{"compound": "clean tungsten (110) versus OH-terminated amorphous TiO2 (4.1 OH/nm²)", "system": "initial uptake of tetrakis(dimethylamido)hafnium after the inhibitor 3-hexyne (100 Pa; a full layer wherever it stays), gas-phase precursor at a pressure of 10 Pa", "method": "transition-state theory on rev-vdW-DF2//r²SCAN+rVV10 (no better than guessing on published processes)", "remark": "this method missed its lab check on sticking probabilities; first steps on ideal surfaces, not a film's selectivity; one patch of a glass that a learned potential made; this approach missed its lab check on selectivity; uptake on TiO2 is rough; uptake on W(110) is rough", "log10 uptake rate on W(110) minus log10 uptake rate on TiO2 at 150 °C": -23.7, "log10 uptake rate on W(110) minus log10 uptake rate on TiO2 at 250 °C": -21.2, "log10 uptake rate on W(110) minus log10 uptake rate on TiO2 at 350 °C": -19.5}